Simulation summary

r2SCAN+U predicts that CsBa2Co2F11 (space group I-4m2) has a net moment of 0.00 μB/atom. r2SCAN meta-GGA predicts that Y6Mg23Co (space group Fm-3m) has a net moment of 0.04 μB/atom. r2SCAN meta-GGA predicts that Mg2RuGa3 (space group P63/mmc) has a net moment of 0.08 μB/atom. r2SCAN meta-GGA predicts that Ti6Nb2Pd (space group P-1) has a net moment of 0.00 μB/atom. r2SCAN+U gives NiCrV4O12 (space group P1) a net moment of 0.11 μB/atom. r2SCAN meta-GGA predicts that V3PtBe8 (space group P3m1) has a net moment of 0.09 μB/atom. r2SCAN meta-GGA gives La2GaAl (space group P21/m) a net moment of 0.09 μB/atom. r2SCAN+U predicts that NiFeV4O12 (space group C2) has a net moment of 0.33 μB/atom.